rhombohedral TaWMoN3 in R3
functional: MACE-MPA-0 (machine-learned potential)
lowest optical phonon at the zone centre (negative if imaginary): 92.57 cm⁻¹

orthorhombic Cu4Al4Se7S in Imm2
functional: PET-MAD-S 1.6 (machine-learned potential)
lowest optical phonon at the zone centre (negative if imaginary): 45.72 cm⁻¹

orthorhombic Pt3Cu7 in Amm2
functional: EAM (force field)
lowest optical phonon at the zone centre (negative if imaginary): 78.37 cm⁻¹

trigonal GePbC2 in P3m1
functional: PET-OMat-S (machine-learned potential)
lowest optical phonon at the zone centre (negative if imaginary): -33.47 cm⁻¹